Calculated properties

- Ca2ZnO3 in P-3m1, no. 164: DFT-r2SCAN crystal density 4.38 g/cm^3, energy relative to the most stable decomposition products 78 meV atom⁻¹, cohesive energy of the solid 4.96 eV atom⁻¹